compound  symmetry  case  method  remark  result
MgFe₂PdO₆  R3, rhombohedral  at 300 K  r2SCAN+U  -  κph 14 W/m·K; isotopically pure lattice thermal conductivity 14 W/m·K; phonon thermal conductivity for a grain size of 100 nm 7.5 W/m·K; lattice thermal diffusivity αL 4.6 mm²/s; isochoric heat capacity Cv 3.02 MJ/(m³ K); heat-capacity-weighted anharmonic phonon linewidth as a percentage of frequency 1.3
HfCrSi  Pnma, orthorhombic  -  r2SCAN  -  max. phonon frequency 392 cm⁻¹; arithmetic mean of the phonon frequencies 225 cm⁻¹; Debye temperature from the mean phonon frequency 432 K; largest phonon band gap 48 cm⁻¹; vibrational zero-point energy 41.9 meV/atom; heat capacity per unit mass at constant volume and 298 K 0.258 kJ/(kg K)
Bi₂Sn₂Se₅  P-3m1, trigonal  -  r2SCAN+rVV10  without LO-TO splitting  ω_max(Γ) 176 cm⁻¹
GeIrTe  P2₁/c, monoclinic  at 300 K  r2SCAN  -  median mean free path Λ of thermal energy carriers 97 nm; median group velocity of heat-carrying phonons 2.5 km s⁻¹; median heat-carrier lifetime 36 ps
BiMgO₃  R3, rhombohedral  holes  r2SCAN with spin–orbit coupling  The undoped crystal's own electrons and holes change the coefficient by 10 μV/K or more up to 10¹⁸ per cm³ at 900 K, and the second set's often at heavier doping and lower temperature too. Those values hang on the gap, and on giving electrons and holes the same relaxation time. r2SCAN usually makes a gap too narrow. HSE06 gives these bands a gap of 1.97 eV  S (900 K, doping 1e+18 cm⁻³) 644 μV K⁻¹; S (900 K, doping 1e+19 cm⁻³) 588 μV K⁻¹; S (900 K, doping 1e+20 cm⁻³) 392 μV K⁻¹; S (900 K, doping 1e+21 cm⁻³) 193 μV K⁻¹
SrAu₂GeSe₂S₂  C2, monoclinic  -  r2SCAN and r2SCAN+rVV10  signs depend on the cell's orientation  r61 3.23 pm/V; r43 -2.55 pm/V; r12 1.93 pm/V; r41 1.59 pm/V; r63 -1.27 pm/V; r32 -1.17 pm/V
monazite-type strontium selenate  -  at 300 K  r2SCAN  -  100 × F_cubic/F_harmonic at classical thermal displacements 16; 100 × τ_4ph⁻¹/τ_total⁻¹ for heat-carrying modes 21; coherence contribution to lattice thermal conductivity in percent 24
Ga₄Cr₂O₉  P-3c1, trigonal  at 600 K  r2SCAN+U  -  100 × F_cubic/F_harmonic at classical thermal displacements 19; 100 × τ_4ph⁻¹/τ_total⁻¹ for heat-carrying modes 9; coherence contribution to lattice thermal conductivity in percent 13